Calculated properties

With hybrid DFT (HSE06), we obtain for Li2SrCeF8 (I-4) a calculated electronic band gap of 4.80 eV.